Q: What does r2SCAN+rVV10 give for orthorhombic indium arsenate [Pnma, no. 62]?
A: The density is 5.33 g/cm³, the E_compound − E_competing phases is 31 meV atom⁻¹ and the cohesive energy per atom is 4.49 eV atom⁻¹.

Q: What does DFT-r2SCAN give for monoclinic V3TlO6 [P2_1/m, no. 11]?
A: The density is 5.05 g/cm³, the E_compound − E_competing phases is 93 meV atom⁻¹ and the cohesive energy per atom is 5.63 eV atom⁻¹.

Q: What does r2SCAN+rVV10 give for OsSiTe [Pmn21]?
A: The density is 10.26 g/cm³, the E_compound − E_competing phases is 226 meV atom⁻¹ and the cohesive energy per atom is 5.40 eV atom⁻¹.

Q: What does DFT-r2SCAN give for CsBa2Mo2ReO12 [C2/c]?
A: The density is 5.01 g/cm³, the E_compound − E_competing phases is 16 meV atom⁻¹ and the cohesive energy per atom is 5.71 eV atom⁻¹.

Task: estimate the DFT-r2SCAN result for monoclinic BeZnCd2S4 [Pc, no. 7].
Answer: density 4.30 g/cm³, E_compound − E_competing phases 19 meV atom⁻¹ and cohesive energy per atom 3.33 eV atom⁻¹

Q: What does r2SCAN+U give for monoclinic V4IrSc3O16 [P2, no. 3]?
A: The density is 5.28 g/cm³ and the E_compound − E_competing phases is 63 meV atom⁻¹.

Q: What does DFT-r2SCAN give for monoclinic PtSi2 [P2_1/c, no. 14]?
A: The density is 8.69 g/cm³, the cohesive energy per atom is 5.43 eV atom⁻¹ and the electronic density of states at the Fermi level N(E_F) is 0.119 per eV per atom.

Task: estimate the DFT-r2SCAN result for rhombohedral Al6Cu7Rh [R-3m, no. 166].
Answer: density 6.61 g/cm³, cohesive energy per atom 4.23 eV atom⁻¹ and electronic density of states at the Fermi level N(E_F) 0.223 per eV per atom